Calculated properties

HSE06+D3(BJ) run on Bi5S3SbTe6 in Cm, No. 8, 2D sheet, 1 ML finished: effective mass of electrons = 0.15 mₑ
DFT-PBEsol run on AlO3Si in P-31m, No. 162 finished: effective mass of electrons = 1.06 mₑ
SCAN run on AtCoO6Sr in P312, No. 149 finished: effective mass of electrons = 1.00 mₑ
AM05 run on HgGa4As4S in R3m finished: effective mass of electrons = 0.03 mₑ
DFT (r2SCAN) run on NaF3 in R-3m finished: effective mass of electrons = 1.84 mₑ
rVV10 run on MgPSe3 in R-3, No. 148, 2D sheet, 1 ML (remark: doubtful: two programs disagree under rVV10) finished: effective mass of electrons = 0.42 mₑ
DFT (r2SCAN) run on MoO6W in P4mm, No. 99 (remark: doubtful) finished: effective mass of electrons = 0.26 mₑ
DFT (LDA) run on Sn2Ge2S3Se5 in Pm (remark: doubtful: the gap is so narrow that the bands may be inverted) finished: effective mass of electrons = 0.46 mₑ
rSCAN run on PbSnTe2 in Amm2, sheet, 3 layers finished: effective mass of electrons = 0.12 mₑ
DFT-PBEsol run on Si3GeC4 in Amm2 finished: effective mass of electrons = 0.36 mₑ
DFT (r2SCAN) run on InPS2Se2 in C2 finished: effective mass of electrons = 0.86 mₑ
DFT (r2SCAN) run on Au2HgSSeSiTe2 in Cm, No. 8 finished: effective mass of electrons = 0.27 mₑ
r2SCAN+D3(BJ) run on PtS2 in R-3m, sheet, 3 layers (remark: doubtful) finished: effective mass of electrons = 0.36 mₑ
r2SCAN+D3(BJ)+SOC run on Rb2SnTe4Zn2 in C2/m, No. 12 (remark: doubtful) finished: effective mass of electrons = 0.37 mₑ
TASK run on CdPb3Te4 in Cmmm, No. 65 (remark: doubtful: the gap is so narrow that the bands may be inverted) finished: effective mass of electrons = 0.18 mₑ
r2SCAN+D3(BJ) run on Mg2VI6 in P-31m (remark: doubtful) finished: effective mass of electrons = 1.63 mₑ
r2SCAN+rVV10 run on Pt2Te2Se3S5 in P1 (remark: doubtful: the gap is so narrow that the bands may be inverted) finished: effective mass of electrons = 0.41 mₑ
DFT-PBEsol run on AgCs4Cu3O4 in Fmm2, No. 42 finished: effective mass of electrons = 0.37 mₑ
TASK run on BiSiTe3 in P-31m, No. 162 finished: effective mass of electrons = 0.34 mₑ
HISS+SOC run on ClSbTe in P3m1, No. 156, 2D sheet, thickness of 2 layers finished: effective mass of electrons = 0.18 mₑ
hybrid DFT (HSE06) run on BaO6RuV in P312, No. 149 (remark: not the ground state; doubtful) finished: effective mass of electrons = 1.34 mₑ
M06-SX run on Cs2SnBrCl3I2 in Fmm2 finished: effective mass of electrons = 0.41 mₑ
HSE06+D3(BJ) run on Hf2S10Sn2Zr in Cm, No. 8, 2D sheet, 1 ML finished: effective mass of electrons = 0.57 mₑ
DFT-PBEsol run on PbTe2Zn in P3m1, No. 156, 2D sheet, thickness of 2 layers finished: effective mass of electrons = 0.08 mₑ
optPBE-vdW run on HgI2Mg in R-3m, No. 166 finished: effective mass of electrons = 0.45 mₑ
LAK run on NaRbSe in P4/nmm, No. 129 finished: effective mass of electrons = 0.27 mₑ
r2SCAN+D3(BJ) run on InSbS in Cm finished: effective mass of electrons = 0.22 mₑ
GLLB-SC run on Zn3SiGe2P6 in C2 finished: effective mass of electrons = 0.20 mₑ
WC run on Ag2Cs2MgS4Zn in C222, No. 21 (remark: doubtful) finished: effective mass of electrons = 0.41 mₑ
DFT (r2SCAN) run on InLuSeTe in Cm, No. 8 finished: effective mass of electrons = 0.43 mₑ
optB86b-vdW run on AsCaClZn in R-3m, No. 166, 2D sheet, 1 ML finished: effective mass of electrons = 0.09 mₑ
HSEsol run on Be3HgMg2Te6 in Cm, No. 8 (remark: doubtful) finished: effective mass of electrons = 0.40 mₑ